Computed values

Q: What does HSE06 ΔSCF on r2SCAN+rVV10 geometries give for a surface Hf atom (bonded to 6 O, and to As of the adsorbate; 1.1 Å below the adsorbate-free surface's top heavy atom) beside intact adsorbed AsH3 on hydroxylated (001) face of monoclinic-phase HfO2 bearing 7.6 bridging OH groups per square nanometer (surface coverage 0.95 nm⁻²) (remark: its lab check passed, but had no case like this; its calibration, in a metal, may not carry over; less sure for a transition metal in a compound)?
A: The binding energy E_b of the hafnium 4f7/2 level with respect to the vacuum level of the surface without adsorbates (calibrated to one measured line) is 21.34 eV.